{"compound": "diamond cubic Si", "space_group": "Fd-3m", "system": "W on Si's site, charge -1, spin 1/2, about D2d symmetry", "method": "HSE06", "net spin on all the Si atoms [electrons]": 0.11, "net spin on all the W atoms [electrons]": 0.89}